Computed values

Calculations on C at an interstitial site (C_i) in monoclinic hafnium dioxide (N↑ − N↓ equivalent to 0 μB at q = +4 and 1 μB at q = +3, higher-lying local minimum at q = +4) with HISS (remark: one charge is never the lowest (negative U); such values missed their lab check) yield a relaxation energy (charge +4, from the geometry of charge +3) of 2.40 eV, a Huang Rhys factor (charge +4, from the geometry of charge +3) of 55, an effective phonon energy (charge +4, along the +4/+3 configuration coordinate) of 41 meV, a relaxation energy (charge +3, from the geometry of charge +4) of 2.21 eV, a Huang Rhys factor (charge +3, from the geometry of charge +4) of 43 and an effective phonon energy (charge +3, along the +4/+3 configuration coordinate) of 48 meV.